DFT results

Within HISS, Ge substituting for In (next to 12 Cu, 1 In and 3 Mg) in MgCu8In3 in Cm (1 in 9) is found to have a mean density of states in a window of roughly ±0.4 eV centred on E_F of 0.261 states/eV per atom.
A (100)-oriented surface of SrIn2I4 in C2/m (6.1-Å-thick slab) was studied in PBEsol+D3(BJ), where its electron affinity equals 3.2 eV.